Computed values

RPBE on r2SCAN geometries predicts that interstitial Sb in amorphous Ir45Ta55 (optimized from starting points in the largest free-volume pockets, avg. over sites) (remark: not checked against measurements; a learned potential made the glass) has a solution energy (against bulk Sb) of 0.95 eV and a solution energy at the easiest hop's saddle (against bulk Sb) of 2.47 eV. RPBE on rescaled r2SCAN geometries gives one Cl atom captured by the Si monovacancy in zirconium silicide ZrSi2 in Cmcm, No. 63 (energetically preferred Si site, 10 Si and 4 Zr around Cl, vacancy creation energy counted, Cl supplied by HCl giving off H2, removed Si transferred to its elemental reservoir) (remark: not checked against measurements) a solution energy (without zero-point energy) of 2.43 eV and a solution energy (with zero-point energy from r2SCAN) of 2.41 eV. r2SCAN gives germanium incorporated on the nitrogen sublattice in niobium nitride Nb4N3 in I4/mmm, No. 139 (most favorable crystallographically distinct site, rich conditions limited only by the pure elements or spontaneous vacancies, no other intermetallics or compounds included) (remark: not checked against measurements) a solution energy (Nb-rich, Ge from bulk Ge) of 3.45 eV and a solution energy (N-rich, Ge from bulk Ge) of 5.62 eV. optB86b-vdW on r2SCAN geometries predicts that magnesium incorporated on the titanium sublattice in titanium aluminum nitride Ti2AlN in P63/mmc, No. 194 (remark: not checked against measurements) has a solution energy (against bulk Mg and bulk Ti) of 1.93 eV.